CsK2Cl3 (space group Immm, No. 71) / optPBE-vdW (remark: doubtful: it includes the strain energy of another functional's geometry) / formation energy -2.18 eV per atom
Hf2PtAl2 (space group P4/mbm), neutral Pt interstitial, 40-atom cell / optB88-vdW / density of states within about 0.4 eV of the Fermi level 0.341 states/eV per atom
NaZr2VF11 (space group C2/m, No. 12), Mo_V center, 1 out of 4 / HSE12 / computed widest gap near the Fermi level 1.637 eV / computed gap between filled and empty levels 1.637 eV / net spin moment of the cell 11 μB / largest spin moment on one atom 2.472 μB
BaTeSe (space group Imm2, No. 44), Vac_Ba^{×} center (next to 3 Se and 4 Te), 36-site supercell / r2SCAN / density of states within about 0.4 eV of the Fermi level 0.244 states/eV per atom